rubidium strontium manganese bromide Rb₂SrMnBr₆ [Fm3̄m] | r2SCAN+U+rVV10 | mean Rb Bader volume 33.3 Å³ | mean Sr Bader volume 18.2 Å³ | mean Mn Bader volume 11.8 Å³ | mean Br Bader volume 42.2 Å³
intermetallic CoZn₄ [I4/m] | r²SCAN | mean Co Bader volume 13.2 Å³ | mean Zn Bader volume 12.9 Å³
La2Au3Al6 [P-62m] | r²SCAN | mean La Bader volume 22.3 Å³ | mean Au Bader volume 35.5 Å³ | mean Al Bader volume 13.5 Å³
Ba3SrSb2O9 [P-3m1] | r²SCAN | mean Ba Bader volume 23.4 Å³ | mean Sr Bader volume 14.5 Å³ | mean Sb Bader volume 9.1 Å³ | mean O Bader volume 14.1 Å³
AgLaBaTeS₂ [Cmcm] | r2SCAN+rVV10 | mean Ag Bader volume 20.8 Å³ | mean Ba Bader volume 28.7 Å³ | mean La Bader volume 21.8 Å³ | mean Te Bader volume 41.5 Å³ | mean S Bader volume 34.4 Å³
calcium scandium hafnium nitride CaScHf₂N₄ [Imma] | r²SCAN | mean Ca Bader volume 10.6 Å³ | mean Sc Bader volume 9.5 Å³ | mean Hf Bader volume 10.8 Å³ | mean N Bader volume 13.9 Å³
francium calcium zinc fluoride Fr₂CaZn₃F₁₂ [R3̄m] | r²SCAN | mean Fr Bader volume 41.1 Å³ | mean Ca Bader volume 11.8 Å³ | mean Zn Bader volume 7.5 Å³ | mean F Bader volume 14.9 Å³
scandium zirconium tantalum nitride Sc₃Zr₃TaN₈ [R3̄m] | r²SCAN | mean Sc Bader volume 9.0 Å³ | mean Zr Bader volume 11.1 Å³ | mean Ta Bader volume 9.5 Å³ | mean N Bader volume 14.2 Å³
intermetallic Ta₂FeRh [P4/mmm] | r²SCAN | mean Ta Bader volume 14.4 Å³ | mean Fe Bader volume 13.5 Å³ | mean Rh Bader volume 18.1 Å³
gadolinium tungsten oxide Gd₂W₃O₁₂ [C2/c] | r²SCAN | mean Gd Bader volume 14.2 Å³ | mean W Bader volume 10.0 Å³ | mean O Bader volume 14.6 Å³
intermetallic Ti₆RhSn₂ [P6̄2m] | r²SCAN | mean Ti Bader volume 13.1 Å³ | mean Rh Bader volume 25.6 Å³ | mean Sn Bader volume 28.5 Å³
Ga₂CuSe₃Br [Cm] | r2SCAN+rVV10 | mean Cu Bader volume 15.2 Å³ | mean Ga Bader volume 14.4 Å³ | mean Se Bader volume 30.3 Å³ | mean Br Bader volume 33.6 Å³